First-principles data

r2SCAN run on Mg2Cu (Fddd) finished: formation energy per atom = -0.1 eV atom⁻¹; vs measured: formation enthalpy -29.5 kJ/mol (orthorhombic, 298 K)
r2SCAN run on Ti5Ga3S (P63/mcm) finished: formation energy per atom = -0.8 eV atom⁻¹
r²SCAN+U run on BaMn(SO4)2 (P321) finished: formation energy per atom = -2.2 eV atom⁻¹
r²SCAN+rVV10 run on Tl3ZrBr6 (P21/c) finished: formation energy per atom = -1.2 eV atom⁻¹